Within HISS, an O vacancy holding one H in amorphous In-Ge oxide (In:Ge = 5:1) (remark: a learned potential made the glass; not checked against measurements) is found to have a site-to-site variation (standard deviation) of the reaction energy per H, vacancy (q = 0) filled from H₂ gas to give the filled vacancy (q = +1), Fermi level at CBM of 0.39 eV and a site-to-site variation (standard deviation) of the reaction energy per H, vacancy (q = +2) filled from H₂ gas to give the filled vacancy (q = +1), Fermi level at CBM of 0.48 eV. an O vacancy holding one H in amorphous In-Hf-Zn oxide (In:Hf:Zn = 3:1:2) was studied in HSE06 (remark: a learned potential made the glass; not checked against measurements), where its site-to-site variation (standard deviation) of the reaction energy per H, vacancy (q = 0) filled from H₂ gas to give the filled vacancy (q = +1), Fermi level at CBM equals 0.55 eV and its site-to-site variation (standard deviation) of the reaction energy per H, vacancy (q = +2) filled from H₂ gas to give the filled vacancy (q = +1), Fermi level at CBM equals 0.36 eV.